Formula & Symmetry & Functional & Optical constant k of the film at 365 nm & Film n at 365 nm \\
\hline
Zr$_8$O$_3$N$_2$ & R$\bar{3}$m, #166 & r2SCAN, with independent particles & 2.41 & 1.87 \\
VFeCoGa & F-43m & r2SCAN, with independent particles & 3.32 & 2.51 \\